Computed values

Crystal & Space group & Case & Theory & Remark & Result \\
\hline
amorphous In-Ga-Zn oxide (In:Ga:Zn = 1:3:2) & - & Zn atom (bonded to 3 O at 1.82 to 1.97 Å), defect-free, quenched sample 8 & r2SCAN with semicore states & such values missed their lab check; a learned potential made the glass & electric quadrupole interaction constant C_Q(⁶⁷Zn) 48.0 MHz \\
N(CH3)2 adsorbed on Ru/Si-terminated CsCl-type RuSi(110) precovered with 14.4 Si per nm² & - & 0.97 nm² cell & rev-vdW-DF2 & this method missed its lab check on clean surfaces; the surface itself rearranges & formation energy w.r.t. CH₄(g) + NH₃(g) + H₂(g) 1.05 eV; shift in adsorption energy vs. the clean surface (positive if weaker) -0.44 eV \\
nucleophilic cleavage by F⁻ of the Si–N bond in the Si(NH₂)₂(OH)-NHSiH₃ cluster model of Si3N4 in aqueous media & - & no extra explicit H2O, [etchant] = 1 M, associative mechanism & PBE0-D3(BJ)/SMD//B3LYP-D4 & this method missed its lab check; with so few waters the separated reactants lie too high, so the etchant seems too reactive & ΔG(separated reactants → reactant complex) at 25 °C -29.4 kJ mol⁻¹; Gibbs free energy of the first transition state (Si-F bond formation) relative to the separated reactants at 25 °C 12.0 kJ mol⁻¹; relative Gibbs energy of the intermediate adduct (25 °C, separated reactants taken as zero) -21.4 kJ mol⁻¹; free-energy change from the separated reactants to the second transition state (Si–N bond scission accompanied by hydrogen transfer) at 25 °C 42.7 kJ mol⁻¹; ΔG of the product complex vs. separated reactants (25 °C) -35.2 kJ mol⁻¹ \\
an O vacancy with added N near the interface of amorphous La2O3 on amorphous SiO2 & - & 1.8 Å into the amorphous La2O3 from interface 1 & TASK & one site in one model; a metastable level in HSE06; the passivant doesn't stay bonded at the defect; includes a wider rearrangement of the stack; an unsure charge correction; the same calculation in HSE06 missed its lab check & Et − Ev (+3/+2), a-La₂O₃ 1.64 eV \\
aqueous half-reaction [GeCl2(OH)2(H2O)] + 2 e⁻ ⇌ [GeCl2(OH)2]²⁻ + H2O & - & - & ωB97M-V/SMD//B3LYP-D4 with no outer waters and a literature proton hydration energy & this method missed its lab check; the method's mean absolute error on like measurements is 0.49 V & E⁰ vs. standard hydrogen electrode -0.30 V \\
InGaZnO₄ & P2/m & Zn-site Al next to the Ga vacancy, ordered cation arrangement, net magnetization 1 μB (q = +1), 0 μB (q = 0) & HISS & one charge is never the lowest (negative U); such barriers missed their lab check, and real ones can be far lower & classical electron trapping barrier from configuration-coordinate potential energy curves, defect charge +1 before capture 0.01 eV; Eb (Marcus), electron capture, q = +1 0.01 eV; hole capture barrier from Marcus theory (initial charge state 0) 0.05 eV \\
pristine Al(111) after an uptake of 4.8 F atoms nm⁻² & - & recoil ejection of AlF from the surface, kick along the outward normal to the group AlF as a whole with ligands that it shared with its neighbours, which has 8 Al-Al and 1 F-Al bonds to the surface and whose Al lies 4.36 Å below the highest atom, 0.83 nm² cell at 0 K & r2SCAN+rVV10 on r2SCAN geometries & the same calculation in r2SCAN missed its lab check on differences between elements' cohesive energies & energy to remove a neutral AlF fragment to infinity without any relaxation 5.30 eV \\
InF₃ (01-12) surface & - & reaction In* + F* + CH3SH(g) → In(SCH3)* + HF(g) at a top In atom (originally bonded to 6 F), cell area 1.17 nm² & ωB97M-V//r2SCAN+rVV10 & not checked against measurements & energy change on ligand uptake -0.28 eV \\
clean silver (111) surface & - & ordered monolayer of the alkyne C10H18 (R-C≡CH → RCC* + ½ H2, R = octyl), grafting density 5.56 molecules/nm², 2 per simulation cell & rev-vdW-DF2 & this kind of calculation missed its lab check; such tilts were far too large & avg. tail tilt vs. surface normal 7.5 degrees \\
non-crystalline In–Ga–Zn oxide with [In]:[Ga]:[Zn] = 1:2:1 & - & Ga atom (neighbours O at 1.83, 1.86 and 1.92 Å; H at 1.54 Å; nearest metal In at 3.09 Å; 1.54 Å from the defect) at an O vacancy holding two H (charge 0; as two H on metals; the missing O was bonded to 2 Ga and 1 Zn; nearest metals Ga at 1.7 Å, Zn at 2.6 Å, Ga at 2.6 Å, Ga at 3.1 Å and Ga at 3.1 Å) & LAK on r2SCAN geometries & such values missed their lab check; a learned potential made the glass; includes a lasting rearrangement of the glass & C_Q (e²qQ/h) of ⁷¹Ga -26.0 MHz; quadrupole asymmetry parameter η 0.58 \\
interstitial H near the interface of GeO2 on Ge(001) & - & 5.0 Å into the amorphous GeO2 from interface 1, bonded to 1 O at charge +1, bonded to 1 O at charge -1 & HISS & one site in one model; includes a wider rearrangement of the stack; the H stays a proton, with its electrons on the stack's own atoms; not converged with the cell's size; its depth differs with its charge; the same calculation in HSE06 missed its lab check & effective correlation energy U_eff at charge state 0 0.12 eV \\
2×1-reconstructed (100) face of silicon with each row consisting of identically oriented OH–Si–Si–H dimers & - & band of the C-C stretch of CH3 bonded to C (mixed with the rock of CH3 bonded to C; the higher in wavenumber of 2 such; 2 modes per cell) at the reacting site after the step O-H* + Hf(NEtMe)4 → O-Hf(NEtMe)3* + HNEtMe, simulation cell of 1.2 nm² & rev-vdW-DF2 & not checked against measurements; the product may have lower forms & infrared intensity per cell for polarization perpendicular to the surface 2.2 km/mol \\
pristine Rh(111) & - & recoil ejection of Rh from the surface, outermost Rh atom (9 Rh–Rh bonds to the surface) given a recoil energy of 7.48 eV along the outward normal, 0.75 nm² cell, 0 K, single trajectory & r2SCAN molecular dynamics & - & mag. moment on the Rh (atomic spheres, 145.73 fs) 2.08 Bohr magnetons; mag. moment on the Rh (atomic spheres, 187.73 fs) 2.18 Bohr magnetons; mag. moment on the Rh (atomic spheres, 241.73 fs) 2.23 Bohr magnetons \\
a shorted capacitor of polar (Pca21) Hf0.5Zr0.5O2 (001) between W(110) electrodes & - & 10 cation planes thick, ordered alloy, bcc W strained to fit the film, abrupt single-domain model, polarization counted from cubic fluorite & TASK on r2SCAN+rVV10 geometries & the same calculation in r2SCAN+rVV10 missed its lab check; includes any change in the interface's bonding & change in the interfacial barrier EC − EF on ferroelectric switching (P away from minus toward the electrode) -0.53 eV \\
rs-GaN with 4.17 cation% Li and 8.33 cation% Ti & - & fully relaxed, single Ga₄₂Ti₄Li₂N₄₈ SQS & r2SCAN+rVV10 & - & effective number of nearest neighbors of N 5.9; mean N bond length 2.103 Å \\
transition state for the gas-phase ligand-exchange reaction MoHCl₄ + SiH₄ → MoH₂Cl₃ + SiH₃Cl & - & on the doublet surface & ωB97X-V & - & imaginary frequency magnitude 160 1/cm; Mo–Si bond length (additional bond between the reactants) 2.98 Å; order of the additional molybdenum-silicon bond between the two reacting species from Mayer analysis 0.29; Cl–Si bond length (additional bond between the reactants) 2.82 Å; order of the additional chlorine-silicon bond between the two reacting species from Mayer analysis 0.19; sum of Hirshfeld charges on the atoms of the first reactant -0.05 e \\